DFT results

* gaseous Ge(NMe2): PBE0-D3(BJ) molecular dipole moment 1.69 D, highest occupied molecular orbital eigenvalue, ε_HOMO -4.50 eV, theoretical energy difference between the LUMO and the HOMO 2.76 eV, zero point energy 214.7 kJ/mol, standard molar entropy at 298 K 316 J/(mol K), strongest IR band position (harmonic) 2997 1/cm